First-principles data

## low-density amorphous InGaZnO4 (4.75 g/cm³), O atom (bonded to 1 In and 2 Zn; 3.29 Å from the defect) at interstitial H (charge -1; as H on metal; nearest metals In at 1.7 Å, Zn at 2.8 Å, Ga at 3.6 Å and Ga at 3.8 Å)
r²SCAN results
remark: such values missed their lab check; a learned potential made the glass; usually not the lowest form at this charge
C_Q(¹⁷O): 4.63 MHz
asymmetry parameter η of the electric field gradient tensor: 0.32

## α-cristobalite SiO2(101) slab bearing 4.9 single silanols (≡Si-OH) per square nanometer of surface, band of the O-H stretch of weakly hydrogen-bonded OH bonded to Si (2 modes per cell) at the reacting site before the step O-H* + SiMe2(NMe2)2 → O-SiMe2(NMe2)* + HNMe2, in-plane cell area of 1.6 nm²
rev-vdW-DF2 results
mean internuclear distance r of the bonds taking part in the stretch: 0.981 Å